ωB97X-D3(BJ) run on transition state of the gas-phase protolysis Mo((CH3)3CN)2Cl2 + N2H4 → Mo((CH3)3CN)2(NH2NH)Cl + HCl, reaction step 1 of 2 on the singlet potential energy surface finished: length of the Mo–Cl bond that is cleaved in the reaction = 3.72 Å, Mayer bond index of the Mo-Cl bond that the reaction cleaves = 0.09, length of the H–N bond that is cleaved in the reaction = 1.07 Å, Mayer bond index of the H-N bond that the reaction cleaves = 0.76, Mo-N bond distance (bond that forms during the reaction) = 2.11 Å, MBO of the Mo–N bond that forms in the reaction = 1.00
ωB97X-D3(BJ) run on transition state for conversion of MoHCl3 and H2 into MoH2Cl2 and HCl by homogeneous vapor-phase protonolysis, via the spin-triplet route finished: Mo-Cl distance (breaking bond) = 2.56 Å, MBO(Mo–Cl) for the breaking bond = 0.57, H···H distance (breaking bond) = 1.12 Å, breaking H···H Mayer bond order = 0.27, length of the forming Mo–H bond = 1.76 Å, Mayer bond order of the developing molybdenum–hydrogen bond = 0.66
ωB97X-D3(BJ) run on homogeneous gas-phase protolytic reaction between MoHCl4 and H2 producing MoH2Cl3 and HCl finished: r(Mo–Cl) of the reacting bond in the first reactant = 2.26 Å, Mayer bond order (MBO) of the reactive Mo–Cl bond in the first reactant = 1.12, first reactant's Hirshfeld charge on molybdenum = 0.61 e, interatomic distance of the second reactant's H–H bond involved in the reaction = 0.76 Å, Mayer bond order (MBO) of the second reactant's reacting H–H bond = 1.00
ωB97X-D3(BJ) run on homogeneous gas-phase protolytic reaction between Mo(CH3O)2Cl2 and CH3OH producing Mo(CH3O)3Cl and HCl finished: r(Mo–Cl) of the reacting bond in the first reactant = 2.28 Å, Mayer bond order (MBO) of the reactive Mo–Cl bond in the first reactant = 1.02, first reactant's Hirshfeld charge on molybdenum = 0.74 e, second reactant's reacting H–O bond length = 0.96 Å, MBO of the reacting H–O bond in reactant 2 = 0.98
ωB97X-D3(BJ) run on the transition state of the gas-phase protolysis Mo(OH)3Cl2 + H2O → Mo(OH)4Cl + HCl, doublet path finished: Mo-Cl distance (breaking bond) = 3.01 Å, MBO(Mo–Cl) for the breaking bond = 0.32, H-O distance (breaking bond) = 1.39 Å, MBO(H–O) for the breaking bond = 0.25, length of the forming Mo–O bond = 1.99 Å, Mayer bond order of the developing molybdenum–oxygen bond = 0.76